DFT results

bare amorphous InGaZnO4, surface Zn atom (bonded to 3 O, and to F of the adsorbate; 1.6 Å below the adsorbate-free surface's top heavy atom) beside reacted NF3 (split into NO (with O from the slab, on O), F (on In and Zn) and 2 × F (on Ga)), coverage 0.86 per nm² | PBEsol ΔSCF on r2SCAN+rVV10 geometries (remark: its lab check passed, but had no case like this; one small patch, and a learned potential made the glass; its calibration, in a metal, may not carry over; other products may be lower) | Zn 2p3/2 core-electron binding energy (CEBE) from the adsorbate-free substrate's vacuum level on a scale anchored to one measured line: 1027.87 eV